Calculated properties

crystal, space group, method, mean electron mass [m_e]
calcium lanthanum copper selenide CaLaCuSe3, Pnma, r2SCAN+rVV10, 1.00